compound & symmetry & case & method & remark & result \\
\hline
Ta & Im-3m, #229 & lithium diffusion via vacancies, occupying the Ta lattice site, associated with a missing Ta atom & r2SCAN & - & Bader charge of Li (at the transition state) 0.82 e; magnetic moment of Li (at the transition state) 0 μB; relaxation volume (at the transition state) -10.9 Å³; shortest Li-Ta distance (at the transition state) 2.78 Å \\
W & Pm-3n, #223 & lithium hopping between interstitial positions & r2SCAN & - & Bader charge of Li (in the lowest state) 0.74 e; magnetic moment of Li (in the lowest state) 0 μB; relaxation volume (in the lowest state) 9.5 Å³; shortest Li-W distance (in the lowest state) 2.12 Å \\
Li_i in amorphous W50Si20N30 & - & optimized from starting points in the largest free-volume pockets, avg. over sites & r2SCAN & a learned potential made the glass & Bader charge of Li (at rest) 0.84 e; Bader volume of Li (at rest) 2.6 Å³; magnetic moment of Li (at rest) 0 μB; distance from Li to its nearest atom (at rest) 1.95 Å \\
MoN & Pnma, #62 & lithium diffusion via vacancies, on the Mo site, paired with a V_Mo, axes b < c < a & r2SCAN & a structure wasn't relaxed in its final electronic state & Bader charge of Li (in the lowest state) 0.88 e; magnetic moment of Li (in the lowest state) 0 μB; relaxation volume (in the lowest state) -7.1 Å³; shortest Li-N distance (in the lowest state) 2.12 Å; shortest Li-Mo distance (in the lowest state) 2.74 Å \\